Simulation summary

Sr2ZnGeN (space group P21/m), (010) surface, 3.8 Å film; HSE06; E_vac − E_VBM 2.61 eV
MgCdHg3Te5 (space group Imm2), (010) surface, 6.9 Å film; r2SCAN; E_vac − E_VBM 5.15 eV
cubic calcium difluoride, (311)-oriented surface, 8.2 Å film; LDA; E_vac − E_VBM 7.34 eV [observed: CaF2 (Fm-3m): ionisation energy = 11.96 eV (printed as work function, Fermi energy plus half the gap)]
orthorhombic CuGeO3 (space group Pmma), sheet, 1 layer; HSE03 (remark: not the ground state); E_vac − E_VBM 7.91 eV
CaY2Se4 (space group Imma), (110)-oriented surface, 11.6 Å film; MS1; E_vac − E_VBM 5.40 eV
In5NP2Sb2 (space group R3m), (11-20) surface, 6.3 Å film; r2SCAN (remark: doubtful: the cells may differ in a second way, such as a distortion that only some of them made, so their differences needn't come from the stated change); E_vac − E_VBM 5.09 eV
CsIrS2 (space group P63/mmc), (11-20)-oriented surface, 7.5 Å film; HSE06; E_vac − E_VBM 3.47 eV
Ca2NiWO6 (space group P21/c), (010)-oriented surface, 8.3 Å film; PBEsol; E_vac − E_VBM 4.94 eV